* Ba2FeTe3 (P-6, hexagonal): PBEsol formation energy from the elements -0.64 eV atom⁻¹